Ca2ZrS2Se2 (I4/mmm) (at 2 GPa) was studied in r2SCAN, where its relative volume variation equals -3.027 %.